First-principles data

- CdCN2 (P63/mmc): a fit to the RPA's screening (on r2SCAN's bands) reciprocal screening length 1.36 Å⁻¹
- Rb3LuGe2O7 (P63/mmc), (0001) surface: DFT (r2SCAN) surface energy 0.86 J/m^2
- Al₃₂O₄₇ (P1): DFT (r2SCAN) B0 250 GPa
- Ca2Si (Fm-3m): DFT (r2SCAN) magnetic moment 0.00 μB per atom
- YBiZrO₅ (R3m): hybrid DFT (HSE06) theoretical smallest direct band-gap energy Eg,dir 4.55 eV
- Sc₂GeSe₄ (R3̄m): hybrid DFT (HSE06) minimum vertical separation between the two lowest conduction bands near the CBM (HSE06, up to 5 eV) 0.16 eV, limited electron density-of-states effective mass (HSE06) 0.34 m_0
- LiRuO3 (R3c): DFT (r2SCAN) heat of formation -1.47 eV/atom
- Ru₃IrAs₉Te₃ (R3), temperature: 300, grain: 50: Boltzmann equation in PET-MAD, on a structure that the potential relaxed and DFT didn't wave-like tunneling fraction of κL at 300 K from the Boltzmann transport equation with a machine learning potential 1.05 %, proportion of heat-carrying phonon scattering due to 4-phonon interactions at 300 K (Peierls-Boltzmann equation, machine-learning force field) 2.6 %, phonon mean-free-path at a normalised accumulated thermal conductivity of 0.5 at 300 K (Peierls–Boltzmann equation, ML interatomic potential) 144.2 nm, lattice thermal conductivity along the a axis at 300 K from the Boltzmann transport equation with a machine learning interatomic potential 10.31 W m-1 K-1, lattice thermal conductivity κb at 300 K from BTE calculations with an ML potential 10.31 W m-1 K-1, c-axis phonon thermal conductivity κph at T = 300 K (Boltzmann transport equation, MLFF) 11.08 W m-1 K-1
- Be2SiO4 (R-3): r2SCAN, quasi-harmonic to first order average linear CTE at 300 K (r2SCAN) 3.1 10⁻⁶/K, average linear thermal expansion coefficient from 300 to 1000 K calculated with r2SCAN 5.6 10⁻⁶/K, average Grüneisen parameter at 300 K (r2SCAN) 0.67, thermal pressure coefficient αK_T at 300 K calculated with r²SCAN 1.71 MPa/K; vs lab value: linear thermal expansion coefficient 6.4 10⁻⁶/K (phenacite), Grüneisen parameter 1.02 (phenacite, high-temperature limit, thermal expansion)
- Cu₂HgSiSe₄ (Pmn2₁): HSE06 with spin-orbit coupling where it matters, at 300 K conduction-band DOS effective mass from HSE06 0.12 m_0
- Ti3VN3 (Cm): DFT-PBEsol heat of formation -1.64 eV/atom
- Ti₄ON₃ (Pm3̄m): DFT (r2SCAN) magnetic moment 0.00 μB per atom